{"formula": "YSbO4", "sg": "P2/c", "xc": "MACE-MPA-0+D3(BJ) (machine-learned potential)", "incompressibility [GPa]": 120}